1. alpha′-Ag3In (space group Pm-3m): PBEsol density of states within about 0.2 eV of the Fermi level 0.290 states/eV per atom, mean Fermi velocity 12.65 10⁵ m/s
2. ZnCdTe2 (space group P-4m2): PET-OMAD-S (machine-learned potential) energy of mixing from ZnTe and CdTe in the F-43m structure 10.52 meV/atom
3. PtNi2Al3 (space group Cmmm), (010) surface, 12.3 Å film: PBE (remark: doubtful: it includes the strain energy of another functional's geometry) surface energy 1.54 J/m²
4. trigonal InGa3Se3S (space group P3m1), Sb at the Se position (site 3 of 3), substitution level 1/12: LDA (remark: doubtful) net spin moment of the cell 0.000 μB, largest spin moment on one atom 0.000 μB